Simulation summary

formula; system; method; remark; ¹⁷O quadrupolar coupling constant C_Q [MHz]
amorphous InGaZnO4; "O atom (bonded to 1 Ga and 2 Zn; 3.24 Å from the defect) at interstitial H (charge +1; as a hydroxyl; nearest metals In at 2.5 Å, Ga at 2.6 Å, Ga at 2.7 Å, Zn at 2.7 Å and In at 3.0 Å)"; LAK on r2SCAN geometries; "such values missed their lab check; a learned potential made the glass"; 4.50